First-principles data

| Compound | Case | Method | Length of the shortest bond between central Co and ligand C [Å] | Longest Co–C distance from the central atom to a ligand [Å] | r(Co-N) [Å] | r(Co-S) [Å] | C–Co–C valence angle [deg] | Smallest carbon–cobalt–nitrogen angle [deg] |
|---|---|---|---|---|---|---|---|---|
| gaseous Co(CO)2(NO)(SMe2)⁺ | doublet, cation of: dicarbonyl(dimethyl sulfide)(nitrosyl)cobalt | ωB97X-D3(BJ) | 1.938 | 1.963 | 1.798 | 2.310 | 99 | 102 |